Calculated properties

When the W₆Ni₇ (10-11) surface (R-3m) (8.0 Å thick) is calculated with r2SCAN+rVV10, the surface energy is 3.60 J/m².
We ran LDA on Ca₃ZnAl₃Sn₂ (P31m) and found that its density of states within about 0.4 eV of the Fermi level is 0.356 states/eV per atom.
When the CaLa₄N₄ (101) surface (I4/m) (8.9 Å thick) is calculated with WC, the calculated band gap is 0.00 eV.
We ran TM on the BaNCOI (001) surface (Pnma) (17.7 Å thick) (remark: doubtful: the result may have an error that comes from the set-up or the analysis) and found that its calculated smallest direct gap is 3.808 eV.
When a neutral vacancy on the aluminum sublattice in BaMnAl₃ (Pm-3m) (40-atom supercell, referenced to the pure elements) is calculated with rMS-RPBEl (remark: doubtful: it includes the strain energy of another functional's geometry), the defect formation energy is 2.06 eV.
When SrCuO₄ (P-1) is calculated with PBEsol, the lowest optical phonon at the zone centre (negative if imaginary) is 93.20 cm⁻¹.
We ran r2SCAN on Nb3Zr3GeSi2 (P-62m) and found that its density is 6.843 g/cm³, its mean distance to the nearest neighbour is 2.719 Å, its lattice constant a is 7.245 Å, its lattice constant c is 3.636 Å and its mean distance from Nb to its 11 nearest neighbours is 3.009 Å.
When Ti3IrRh2 (P4/mmm) is calculated with MS-PBEl (remark: doubtful: it includes the strain energy of another functional's geometry), the energy of formation is -0.84 eV per atom.